Compound  Symmetry  Method  Result
Fr3K(TeO3)2  P-3m1  r²SCAN+rVV10  average partial charge on francium by Bader partitioning 0.86 e; average partial charge on potassium by Bader partitioning 0.88 e; average partial charge on tellurium by Bader partitioning 2.09 e; average partial charge on oxygen by Bader partitioning -1.27 e
HoPaN2Se  I4mm  DFT-r2SCAN  average partial charge on holmium by Bader partitioning 1.96 e; average partial charge on protactinium by Bader partitioning 2.50 e; average partial charge on nitrogen by Bader partitioning -1.59 e; average partial charge on selenium by Bader partitioning -1.28 e
MnSiON  Pca2_1  DFT-r2SCAN  average partial charge on manganese by Bader partitioning 1.43 e; average partial charge on silicon by Bader partitioning 2.14 e; average partial charge on oxygen by Bader partitioning -1.67 e; average partial charge on nitrogen by Bader partitioning -1.90 e
AgSn5Te6  C2/m  r²SCAN+rVV10  average partial charge on silver by Bader partitioning 0.23 e; average partial charge on tin by Bader partitioning 0.69 e; average partial charge on tellurium by Bader partitioning -0.61 e
lithiowodginite (LiTa3O8)  -  DFT-r2SCAN  average partial charge on lithium by Bader partitioning 0.92 e; average partial charge on tantalum by Bader partitioning 3.04 e; average partial charge on oxygen by Bader partitioning -1.25 e
LaCoIr2Al4  R-3m  DFT-r2SCAN  average partial charge on lanthanum by Bader partitioning 1.38 e; average partial charge on cobalt by Bader partitioning -1.00 e; average partial charge on iridium by Bader partitioning -3.68 e; average partial charge on aluminum by Bader partitioning 1.74 e
Zn3Te2Se  Cc  r²SCAN+rVV10  average partial charge on zinc by Bader partitioning 0.67 e; average partial charge on tellurium by Bader partitioning -0.60 e; average partial charge on selenium by Bader partitioning -0.82 e
Tl3ReClF6  P4/mbm  DFT-r2SCAN  average partial charge on thallium by Bader partitioning 0.86 e; average partial charge on rhenium by Bader partitioning 2.50 e; average partial charge on chlorine by Bader partitioning -0.71 e; average partial charge on fluorine by Bader partitioning -0.73 e
PdGeF6  P-31c  DFT-r2SCAN  average partial charge on palladium by Bader partitioning 1.43 e; average partial charge on germanium by Bader partitioning 2.81 e; average partial charge on fluorine by Bader partitioning -0.71 e
BaAu11Zn  C2/m  DFT-r2SCAN  average partial charge on barium by Bader partitioning 1.41 e; average partial charge on gold by Bader partitioning -0.19 e; average partial charge on zinc by Bader partitioning 0.65 e
La4CoSnSb  Cmcm  DFT-r2SCAN  average partial charge on lanthanum by Bader partitioning 1.27 e; average partial charge on cobalt by Bader partitioning -1.33 e; average partial charge on tin by Bader partitioning -1.94 e; average partial charge on antimony by Bader partitioning -1.79 e
Y5ScIn3  P-62m  DFT-r2SCAN  average partial charge on yttrium by Bader partitioning 1.26 e; average partial charge on scandium by Bader partitioning 0.81 e; average partial charge on indium by Bader partitioning -2.37 e